Computed values

tetragonal ZnCoTe2 (#115) / HSE12s / calculated band gap 2.0 eV
triclinic C12H4I4O2S4 (#2), under an applied pressure of 4.5 GPa / r2SCAN+D3(BJ)-ATM / calculated band gap 0.0 eV
ZrTe (I41md) / LMBJ / calculated band gap 0.0 eV
rhombohedral SrAuS2 (#166) / DFT-HSE06 / calculated band gap 0.0 eV
orthorhombic SrIrIn (#62) / DFT (LDA) / calculated band gap 0.0 eV
trigonal In2NBi (#156) / DFT-HSE06 / calculated band gap 0.0 eV
monoclinic Mn4P3 (#12), under an applied pressure of 9 GPa / DFT-PBEsol / calculated band gap 0.0 eV
cubic MoAu3Te4 (#215), in the MoCu3Te4 lattice / DFT-PBEsol / calculated band gap 0.0 eV
monoclinic C4MnNS5 (#15), under an applied pressure of 4 GPa / DFT (LDA) / calculated band gap 0.9 eV
monoclinic Sn2CrTe6 (#12) / DFT-HSE06 / calculated band gap 0.0 eV
tetragonal CrCoPt6 (#99), +1% equibiaxial strain in (001) / DFT-HSE06 / calculated band gap 0.0 eV
Li2MgI4 (Cmmm) / TM / calculated band gap 3.5 eV
BN (F-43m), +3.6% shear strain between [110] and [001] / v2-sregTM / calculated band gap 4.4 eV [expt.: unstrained BN (cubic, F-43m): band gap = 6.5 eV]
SeO2 (Pmc21), -1% biaxial strain in the (010) plane / HSE06+D3 / calculated band gap 5.3 eV
monoclinic Hf4ZrS10 (#12), shear strain of +3% between the [010] and [001] directions / HSE06+D3(BJ) / calculated band gap 1.7 eV
triclinic CoGa2SSe3 (#1) / DFT-HSE06 (remark: not the ground state) / calculated band gap 2.5 eV
LaYNi4Ga2 (P-6m2) / DFT-r2SCAN / calculated band gap 0.0 eV
orthorhombic PbH3BrClF (#62) / WC / calculated band gap 2.5 eV
cubic Ni3AuC (#221), in the Ni3AuO lattice / DFT-HSE06 / calculated band gap 0.0 eV
Hf2TiCrN4 (Imma), Imma order with 62% unlike pairs / DFT-r2SCAN / calculated band gap 0.0 eV
hexagonal Mn3Sn (#194), shear strain of +1.2% between the [0001] and [1-100] directions / PBEsol+DMFT / calculated band gap 0.0 eV
orthorhombic SrCu3InS4 (#40) / r2SCANh / calculated band gap 1.7 eV
SnGeO4 (I-4) / DFT-HSE06 / calculated band gap 4.7 eV
rhombohedral Mg2Cu3SbO6 (#167) / DFT-r2SCAN / calculated band gap 1.4 eV
monoclinic RbKOsO2F4 (#8) / HSEsol / calculated band gap 3.1 eV
monoclinic InSe (#12), uniaxial [100] strain of +2%, laterally clamped / HSE06+D3 / calculated band gap 1.9 eV [expt.: unstrained InSe (phase not stated): band gap = 1.2 eV (approximate)]
monoclinic CsNa2TaSe3O (#8), under an applied pressure of 1 GPa / GW (G0W0 from HSE06) / calculated band gap 4.7 eV
orthorhombic TiCo6Al5 (#65) / HSEsol / calculated band gap 0.0 eV
tetragonal Zr2CdAl (#123) / DFT-HSE06 / calculated band gap 0.0 eV
monoclinic Au2AgPd2Zn2 (#12) / DFT-PBEsol / calculated band gap 0.0 eV
trigonal MgZn5Se2Te4 (#156), +2.4% equibiaxial strain in (0001) / TASK / calculated band gap 2.1 eV
33R-SiC, under an applied pressure of 12 GPa / DFT-HSE06 / calculated band gap 2.9 eV [expt.: SiC (33R, R3m) at ambient pressure: band gap = 3.0 eV (4.2 K)]